Calculated properties

1. monoclinic Ti2Cr2C3 in C2/m, (001) surface, 14.4 Å slab: mBEEF (remark: doubtful: it includes the strain energy of another functional's geometry) surface energy σ 1.69 J/m^2
2. La2Pd6Al, (10-10) film, about 10 Å thick (on the ordered crystal's own axes), with Lu for the outermost La: DFT-r2SCAN average DOS within approximately ±0.2 eV of the Fermi level 0.362 states/eV per atom
3. cubic WAu in Pm-3m, (110) surface, 4.5 Å slab: DFT-PBEsol workfunction 5.07 eV
4. cubic BaZrO3 in Pm-3m, Rh substituting for Zr, 1 in 7: DFT-HSE06 (remark: doubtful: two programs disagree under PBEsol) substitution energy E_sub 8.75 eV
5. Ca9In4N in P-1, neutral N interstitial, 28-atom cell: DFT-r2SCAN largest atomic shift in the host crystal 0.364 Å
6. tetragonal ZrNbO4 in I4_1md, (110) surface, 9.6 Å slab: DFT-r2SCAN calculated bandgap energy 0.30 eV
7. rhombohedral ordered In0.5Al0.5Sb in R3m: DD-r2SCANH calculated largest gap near EF 1.128 eV, calculated highest occupied to lowest unoccupied eigenvalue gap 1.128 eV
8. tetragonal SrInP in P4/nmm, (100) surface, 10.7 Å slab: DFT-r2SCAN average nearest-neighbor distance 2.641 Å, z_max − z_min of the slab's atomic positions 8.727 Å, minimum distance between any two atoms 2.404 Å
9. rhombohedral In3Al2N4As in R3m, (11-20) surface, 7.0 Å slab: DFT-PBEsol electron affinity (EA) 4.64 eV
10. orthorhombic ordered Hf0.5Zr0.5Ag in Cmm2: r2SCAN+SOC volume 19.6 Å^3/atom
11. tetragonal V4Al3 in I4/mmm: SevenNet-l3i5 (machine-learned potential) single-crystal elastic constant C44 43.81 GPa, ν (Hill average) 0.361, longitudinal acoustic velocity (polycrystalline average) 6.041 km/s, transverse wave speed cT in a polycrystalline solid 2.815 km/s, Debye temperature from elastic wave velocities 389.1 K
12. monoclinic Sr2CuAsO in P2_1/m: MACE-MPA-0 (machine-learned potential) Debye temperature from elastic wave velocities 298.6 K
13. trigonal Y2CuAl3 in P3m1, Ni_Cu, on 1 of 4 sublattice sites: DFT-r2SCAN substitution energy E_sub 0.01 eV
14. orthorhombic TaPtGe in Pnma: DFT-r2SCAN average DOS within approximately ±0.4 eV of the Fermi level 0.481 states/eV per atom
15. monoclinic Ta3W5C3N5 in Pm, neutral v_N (site 4 of 5), cell size N_atoms = 32: DFT-r2SCAN average DOS within approximately ±0.4 eV of the Fermi level 0.379 states/eV per atom
16. trigonal TiWN2 in P3m1: PET-MAD-S 1.6 (machine-learned potential) volume 11.8 Å^3/atom
17. FeGe2, (100) film, about 9 Å thick, with Si for the outermost Ge: DFT-PBEsol workfunction 4.83 eV
18. tetragonal Mg8Pd19AuP8 in I4/mmm: DFT-r2SCAN average DOS within approximately ±0.4 eV of the Fermi level 0.216 states/eV per atom
19. monoclinic zirconium trisulphide (ZrS3) in P2_1/m, Mn_S (site 1 of 3), on 1 of 24 sublattice sites: r2SCAN+rVV10 (remark: doubtful) substitution energy E_sub 0.60 eV
20. hexagonal LiBa2CuP2 in P-6m2, (11-20) surface, 8.6 Å slab: DFT-r2SCAN electron affinity (EA) 1.82 eV
21. Sc3Ir2Ni in P4/mmm, (101) surface, 12.0 Å film: WC workfunction 3.35 eV
22. orthorhombic ordered Hf0.25Zr0.75Bi in Pmmn, Mg_Bi (site 1 of 3), on 1 of 16 sublattice sites: DFT-r2SCAN length of lattice vector a 5.567 Å, lattice constant b 11.11 Å, c 6.636 Å, mean dopant-site bond length (CN = 10) 3.268 Å, relative change in mean atomic volume -0.787 %
23. Mg3Zn2 in Immm, (100) surface, 8.8 Å film: DFT-HSE06 workfunction 4.00 eV
24. HfZrV2S8 in C2/m, sheet, 2 layers: DFT-r2SCAN electron affinity (EA) 6.13 eV